Calculated properties

| crystal | space group | case | theory | remark | result |
|---|---|---|---|---|---|
| H interstitial near the interface of SiO2 on both c-plane faces of 4H-SiC (model no. 3) | - | 2.3 Å into the 4H-SiC from interface 2, the C face, (000-1), of 4H-SiC against SiO2, bonded to 1 C at charge +1, bonded to 3 Si at charge -1, Fermi level at the VBM of 4H-SiC, against H2 molecules | HISS | one site in one model; not checked against measurements | defect formation energy in charge state +1 -0.17 eV; defect formation energy in charge state 0 2.85 eV |
| hydroxylated monoclinic HfO2(-111) slab carrying 2.3 bridging and 2.3 terminal OH groups per square nanometer | - | band of the symmetric C-H stretch of CH2 bonded to C and Si (one mode per cell) at the reacting site after the step O-H* + Si(nPr)Cl3 → O-Si(nPr)Cl2* + HCl, 1.3 nm² per periodic cell | DFT-PBEsol | the product may have lower forms | average length of the stretching bonds 1.108 Å |
| MoN | Pnma | vacancy-mediated cadmium diffusion, on the Mo site, paired with a V_Mo, axes b < c < a, rich limits from the pure elements or spontaneous vacancy formation, competing phases ignored | PBEsol on r2SCAN geometries | the same calculation in r2SCAN missed its lab check; the perfect host can distort, which makes this less sure; a structure wasn't relaxed in its final electronic state; diffusion in real samples may be far faster | Ea for diffusion, equilibrium cv, Mo-rich 3.85 eV; Ea for diffusion, equilibrium cv, N-rich 2.78 eV |
| P at the Σ = 9 (114)[1-10] symmetric tilt grain boundary in fcc Ir | - | solute coverage 0.8 atoms/nm² | RPBE | the same calculation in r2SCAN missed its lab check; a lower structure may exist | solute segregation energy from its most stable site in bulk Ir to the most favourable segregation site (negative for exothermic segregation) -2.04 eV |
| a-InGaZnO (In:Ga:Zn = 2:1:3) | - | O atom (neighbours Zn at 1.96 Å (which has 4 O), In at 2.09 Å (5 O), In at 2.13 Å (6 O), In at 2.40 Å (6 O)), quenched structure 6, no defects, broadening of 1 eV, energy axis shifted so the ZnO peak matches experiment | LAK with a full core hole on r2SCAN geometries | such values missed their lab check; a learned potential made the glass | O K-edge absorption onset at a cross section of 0.25 Mb 531.67 eV; normalized first moment of the O K-edge XAS spectrum over 528–548 eV 538.39 eV; O K-edge NEXAFS peak position (1st of 2) 533.1 eV; hν at the 2nd of 2 O K-edge absorption maxima 536.0 eV |
| chlorinated α-Al2O3(0001), with 5.1 terminal Cl and 5.1 bridging OH per nm² | - | band of the antisymmetric Al-O stretch of OH bonded to three Al (7 modes per cell), 1.4 nm² per periodic cell | rev-vdW-DF2 | such values missed their lab check in r2SCAN+rVV10 | intensity-weighted mean harmonic frequency 633 cm-1 |
| Si(100)-(2×1) with F-saturated dimers (1 F on each dimer Si) | - | one impact of a neutral 25 eV Kr atom, straight down the normal, aimed 1.31 Å off the Si atom sitting 2.5 Å below the top and 0.63 Å off the Si atom sitting 3.9 Å below the top, slab at 0 K | r2SCAN molecular dynamics | one trajectory, not a mean | max. Kr depth relative to the highest host atom (positive below, negative above) 3.93 Å; nearest approach of the impinging particle to any fluorine atom 2.27 Å; nearest approach of the impinging particle to any silicon atom 2.02 Å; highest recoil energy among the slab's silicon atoms 2.43 eV; highest recoil energy among the slab's fluorine atoms 0.84 eV |
| gaseous ScCp2H | - | name: bis(cyclopentadienyl)hydridoscandium | G0W0@ωB97X-D3(BJ)//ωB97X-D3(BJ) | not checked against measurements | binding energy of occupied level 1, counted from the highest, with levels of like energy grouped 8.6 eV; binding energy of occupied level 2, counted from the highest, with levels of like energy grouped 8.6 eV; binding energy of occupied level 3, counted from the highest, with levels of like energy grouped 9.0 eV; binding energy of occupied level 4, counted from the highest, with levels of like energy grouped 9.1 eV; binding energy of occupied level 5, counted from the highest, with levels of like energy grouped 9.2 eV; binding energy of occupied level 6, counted from the highest, with levels of like energy grouped 12.8 eV |
| reaction Si(NH2)3(NHSiF3) + H3PO4 → Si(NH2)4 + SiF3(OP(O)(OH)2) in water | - | undissociated solutes at 1 mol L⁻¹ in pure water, no explicit solvent molecules | PBE0-D3(BJ)/SMD//B3LYP-D4 | checked against only a few measurements | ΔG_rxn at 25 °C 7.6 kJ mol⁻¹ |
| Pd2Al3 | P-3m1 | isolated [10-10] nanowire with a diameter of 0.64 nm, made, 15 atoms per unit cell, composition Al9Pd6, T = 300 K, transport along the wire axis | PBEsol + non-self-consistent spin-orbit coupling on rescaled r2SCAN geometries | not checked against measurements; partly reconstructed from the ideal cut | ballistic Landauer conductance 3.10 G₀; ballistic electrical conductance divided by cross-section area 0.738 ×10¹⁵ S/m²; bulk-normalized ballistic conductance per area 1.30; (σ/τ)/(σ/τ)_bulk at equal constant τ 0.694 |
| reactant complex of the gas-phase abstraction Ni(tmeda)Cl2 + Cl → Ni(CH3N(CH2)CH2CH2N(CH3)CH3)Cl2 + HCl | - | doublet; tmeda: tetramethylethylenediamine | r2SCAN-D4//ωB97X-D3(BJ) | not checked against measurements; spin-contaminated | enthalpy change from the free reactants at 298 K -146.0 kJ mol⁻¹ |
| gaseous Rh(thd)(CO) | - | name: carbonyl(2,2,6,6-tetramethyl-3,5-heptanedionato)rhodium | G0W0@ωB97X-D3(BJ)//ωB97X-D3(BJ) | not checked against measurements | binding energy of occupied level 1, counted from the highest, with levels of like energy grouped 7.6 eV; binding energy of occupied level 2, counted from the highest, with levels of like energy grouped 7.9 eV; binding energy of occupied level 3, counted from the highest, with levels of like energy grouped 8.3 eV; binding energy of occupied level 4, counted from the highest, with levels of like energy grouped 9.0 eV; binding energy of occupied level 5, counted from the highest, with levels of like energy grouped 9.1 eV; binding energy of occupied level 6, counted from the highest, with levels of like energy grouped 10.1 eV |
| β-Si3N4(0001) surface with NH2 and NH densities of 6.0 and 6.0 nm⁻², then with 1.3 nm⁻² of HF added | - | recoil ejection of H from the surface, kick along the outward normal to the H atom and not to its ligands, which has 1 H-F bond to the surface or its ligands and lies 1.54 Å below the highest atom, 1.50 nm² cell at 0 K | r2SCAN molecular dynamics | not checked against measurements; it passes close to another atom; a weaker kick sends it skimming sideways, and might free it in the end | recoil energy at the ejection threshold 6.85 eV; ratio of threshold recoil energy to frozen-atom removal energy 1.26 |
| gas-phase conversion of WF4I2 to WF3I3 via protonolysis by HI with release of HF | - | - | transition-state theory with Eckart tunneling on ωB97M-V//ωB97X-D3(BJ) | this method missed its lab check on rates | log10 per-collision reaction probability (HPL, 100 °C) -19.9; log10 per-collision reaction probability (HPL, 200 °C) -16.5; log10 per-collision reaction probability (HPL, 300 °C) -14.2; log10 per-collision reaction probability (HPL, 400 °C) -12.6 |
| solution-phase reaction HCl + Sc(OH)2(NHScCl2(H2O))(H2O) → Sc(OH)2(NH2)(H2O) + ScCl3(H2O) (H2O solvent) | - | undissociated solutes at 1 mol L⁻¹ in pure water, no explicit solvent molecules | LC-ωPBE-D3(BJ)/SMD//B3LYP-D4 | checked against only a few measurements | ΔG_rxn at 25 °C -81.8 kJ mol⁻¹ |
| unpassivated Ag(111) surface | - | reaction Ti(NMe2)4 → Ti(NMe2)3* + NMe2* (dissociative adsorption), in-plane supercell area 1.15 nm² | r2SCAN+rVV10 | not checked against measurements | energy of adsorption before reaction, with negative values for bound states -1.23 eV; overall reaction energy, from the separated reactants to the product -0.48 eV |
| Ge(110), with one H on each top Ge atom | - | etch step (*Ge)(*GeH)2Ge• + PF5(g) → (*Ge)(*GeH)2GeF + PF4(g) (the dangling bond taking F from PF5), 1.36 nm² cell | RPBE//r2SCAN+rVV10 | r2SCAN+rVV10 missed its lab check on barriers; a state is metallic, and so sensitive to the k-mesh; semilocal DFT tends to lower or remove radicals' barriers | barrier height ΔE‡ above the adsorbed pre-reaction complex 0.61 eV; overall activation barrier including desorption (largest uphill energy difference from any state to a later one) 1.00 eV |
| SiHCl3 on Si-terminated NbSi2(10-12) with 16.9 Nb atoms per nm² preadsorbed | - | slab cell with a surface area of 1.53 nm² | rev-vdW-DF2 | the surface itself rearranges; the layer rearranges into a lower form than its reference; an adsorbed state may be short-lived; it may split as it lands; the layer is metastable | nearest surface Nb distance from adsorbate Cl 2.64 Å; longest chlorine-silicon bond length in the adsorbate 2.11 Å; d(Si–H) in the adsorbate 1.48 Å |
| rocksalt MgO | - | magnesium-site gold, charge +1, spin 1, about Oh symmetry, nucleus: Mg with 6 O at 2.06 to 2.10 Å, 4.26 Å from the atom with the most spin, mean of 6 alike | DFT-HSE06 | the isotropic part lacks core polarization | isotropic HFCC of magnesium-25 -1.48 MHz; axial component b of the ²⁵Mg hyperfine tensor (A∥ = A_iso + 2b) -0.29 MHz |
| hydroxylated (0001) surface of hexagonal La2O3 with 10.0 OH groups per nm² | - | N atom (bonded to 2 H and C, and to La of the surface; donating 2 H bonds to O) of intact adsorbed aniline, surface coverage 0.83 nm⁻² | PBEsol ΔSCF on r2SCAN+rVV10 geometries | its lab check passed, but had no case like this; one of several forms of this termination; the surface is metastable, as it has a lower form; a bond of the surface opens; a little less sure, as it converged slowly | EB(N 1s) (adsorbate-free surface E_vac = 0, calibrated to one experimental line) 403.23 eV |
| C diffusion along the coincidence interface between Cu (111) and the O-terminated (0001) face of α-quartz SiO2 | - | surface cell ratio 4:1, misorientation 0°, ε1 = 2.8% and ε2 = 2.8% in SiO2 | RPBE | the same calculation in r2SCAN missed its lab check; an idealized interface | diffusion barrier of interstitial C along [-101] 0.42 eV; diffusion barrier of interstitial C along [1-21] 0.42 eV |
| [Sn(C2H4NO2)(OH)(H2O)] in water | - | distorted seesaw, singlet, ligand bound by 1 amine N and 1 carboxyl O; ligand, in any protonation state: glycinate | B3LYP-D4/C-PCM with no outer waters | - | bond length r(O-H) at the H bearing the most positive charge 0.971 Å; ZPVE 276.3 kJ mol⁻¹; coordination number of tin 4 |
| rutile (TiO2) | - | titanium-site mercury, net magnetization 0 μB (q = +2), 1 μB (q = +1) | r2SCAN + one-dimensional multiphonon theory with HSE06 coupling | one charge is never the lowest (negative U); depends on the cell's size; other routes probably dominate; such values missed their lab check badly, and real capture can be far faster | direct nonradiative multiphonon electron capture cross section at room temperature, initial charge state +2 1.2e-17 cm² |
| clean β-Ga2O3 (010) surface | - | ordered monolayer of the thiol C12H26S (R-SH → RS* + H*, R = dodecyl, H* on a surface anion), packing density 4.37 molecules/nm², 3 per supercell | rev-vdW-DF2 | not checked against measurements; the uncoated surface has a lower, rebuilt form; includes a rearrangement of the surface | ΔE_rxn per molecule (vs uncoated surface + gas, negative if favourable) -2.89 eV; monolayer formation energy per unit area from the uncoated surface and the gas (negative if favourable) -12.6 eV/nm² |
| loss of one Br atom from adsorbed SiH2Br2 to the Mo(111) surface, leaving SiH2Br* and Br* | - | - | r2SCAN+rVV10//rev-vdW-DF2 | not checked against measurements | ΔEr (each adsorbed species calculated separately) -3.22 eV |
| Ag_5 cluster on the clean RuAl(110) surface | - | lowest-energy 3D or upright configuration | DFT-PBEsol | - | r_min(Ag-Ag) within the cluster 2.73 Å; distance to the nearest surface Al atom 2.65 Å; sum of the Bader charges of the cluster atoms -0.69 e; μ_spin(cluster), Hirshfeld 0.0 μ_B; energy to detach the cluster from the support with its shape held frozen (positive if bound) 8.29 eV |
| quartz-type GeO2 | - | pair made of oxygen-site fluorine and oxygen-site fluorine, charge-state-specific ground-state geometry | DFT-HSE06 | the pair may not be bound; not checked against measurements | sensitivity of the defect formation energy to biaxial tensile strain in the (001) plane, charge state +2, electron chemical potential at the VBM 27 meV/%; strain derivative of the defect formation energy for uniaxial stress along [100] (tensile strain positive), charge state +2, EF at the VBM, minimum over defect orientations -11 meV/%; formation energy change per unit tensile strain under [100] uniaxial stress, highest value over orientations, q = +2, EF at the valence band maximum 23 meV/% |
| gaseous SiH2(NiPr2) | - | name: (diisopropylamido)dihydridosilicon | binary-encounter-Bethe (BEB) theory on G0W0 levels//ωB97X-D3(BJ) | not checked against measurements | total EI cross section (8 eV) 0.159 Å²; total EI cross section (10 eV) 0.628 Å²; total EI cross section (12 eV) 1.28 Å²; total EI cross section (15 eV) 3.69 Å²; total EI cross section (20 eV) 9.27 Å²; total EI cross section (30 eV) 17.2 Å² |
| gaseous Mo(acac)3 | - | name: tris(acetylacetonato)molybdenum | ωB97M-V without VV10//ωB97X-D3(BJ) | not checked against measurements | mean static electronic polarizability ⟨α⟩ 38.0 Å³ |
| interstitial hydrogen in amorphous indium silicon oxide (In:Si = 14:1) | - | 152-atom model no. 6, EF = E_CBM, chemical potential from ½H2 | DFT-HSE06 | a learned potential made the glass; not checked against measurements | site-minimum formation energy, charge +1 -1.70 eV; formation energy at the most stable site in charge state -1 (hydride only at charge -1) 1.33 eV |
| CoSi2(111) without adsorbates, its outer trilayer consisting of one Co plane between two Si planes | - | surface Co atom (bonded to 5 Si, and to O of the adsorbate; 0.5 Å below the adsorbate-free surface's top heavy atom) beside reacted RuO4 (split into O3Ru (on Co and Si) and O (on Co and Si)), surface coverage 0.91 nm⁻² | r2SCAN ΔSCF on r2SCAN+rVV10 geometries | its lab check passed, but had no case like this; other products may be lower | Co 2p3/2 binding energy shift relative to the substrate peak -0.36 eV; Co 2p3/2 initial-state shift vs. the substrate line -0.07 eV; screening component of the substrate-referenced cobalt 2p3/2 binding-energy shift -0.29 eV |
| Ta2N | P-3m1 | randomly placed W atoms on Ta sites, 12.1 per 100 lattice sites, or 18% of the Ta sites | DFT-PBEsol | - | root-mean-square displacement of atoms from their ideal lattice positions 0.04 Å; maximum principal strain of any cell against the equal-volume ideal crystal, uncertainty up to 2 percentage points 0.6 % |